Calculated properties

With PBEsol, we obtain for CaLiZrIn (space group F-43m) a bulk modulus B0 of 53 GPa.

With HSE06, we obtain for Ca2PdIn (space group Cmmm) a calculated Eg of 0.00 eV.

With PBEsol, we obtain for TiW2NbSi4 (space group Pmm2) a density of states within about 0.2 eV of the Fermi energy of 0.481 states/eV per atom.

Calculations on Hg3ZnSe4 (space group R3m) (+2% biaxial strain in the (11-20) plane) with PBEsol (remark: without LO-TO splitting) yield a highest optical phonon frequency at Γ of 204 cm⁻¹.

With r2SCAN, we obtain for ordered Ge0.25Si0.75C (space group P-4m2) (-1.5% strain applied along the [001] axis) a lowest optical-branch frequency at the BZ center (negative for an imaginary mode) of 217.3 cm⁻¹, a relative permittivity εr (electronic contribution, averaged over directions) of 6.766 and a n_avg (long-wavelength limit, mean over directions) of 2.601.

Calculations on TaNbCo2Ge2 (space group P-4m2) with PBEsol yield a calculated Eg of 1.19 eV.

With r2SCAN, we obtain for ordered Al1.5In0.5S3 (space group Cm) (+2% (001) biaxial strain) (remark: without LO-TO splitting) a highest optical phonon frequency at Γ of 508 cm⁻¹.

With r2SCAN, we obtain for AgCuSc2Se4 (space group I-42m) (-0.75% strain applied along the [001] axis) an average volume per atom of 25.7 Å^3/atom.

Calculations on ScZrNi2 (space group Amm2) with WC yield a calculated Eg of 0.00 eV.

With MACE-MPA-0 (machine-learned potential), we obtain for TaVAl (space group Imma) (remark: without LO-TO splitting) a highest optical phonon frequency at Γ of 441 cm⁻¹.

With HSE06, we obtain for La3Y3Bi3Te2Se (space group Cm) (at a pressure of 2 GPa) an average volume per atom of 30.6 Å^3/atom.

With PBEsol, we obtain for HfSn3S8 (space group R-3m) (remark: without LO-TO splitting) a highest optical phonon frequency at Γ of 327 cm⁻¹.